DFT results

Compound	Space group	Functional	Volume [Å³/atom]
ScZn2	P-62m	GGA-PBEsol	16.6